Compound; Case; Method; Remark; Result
HfO2(001) (monoclinic, hydroxylated, bridging OH at 7.6 nm⁻²); "surface Hf atom (bonded to 6 O, and to 2 F of the adsorbate; 1.3 Å below the adsorbate-free surface's top heavy atom) beside reacted XeF2 (split into Xe (with no bond to the surface) and 2 × F (on Hf)), adsorbed at an areal density of 0.95/nm²"; HSE06 ΔSCF on r2SCAN+rVV10 geometries; "its lab check passed, but had no case like this; other products may be lower; less sure for a transition metal in a compound"; XPS chemical shift of Hf 4f7/2 from the substrate component 0.49 eV
α-cristobalite SiO2(101) slab with single (Q3) silanols at a coverage of 4.9 nm⁻²; "Hf atom (in C4H11HfO2; bonded to H and 2 O, and to 2 O of the surface) of the adsorbed product of the step O-Hf(OEt)3* → O-HfH(OEt)2* + MeCH=O (earlier: Hf(OEt)4 monomer binds at O-H and loses OEt as EtOH), adsorbed at an areal density of 0.61/nm²"; HSE06 ΔSCF on r2SCAN+rVV10 geometries; "not checked against measurements; the product may have lower forms; less sure for a transition metal in a compound"; core-level Hf 4f7/2 binding-energy shift (relative to Hf bonded to 4 O in gaseous Hf(OEt)4) 0.47 eV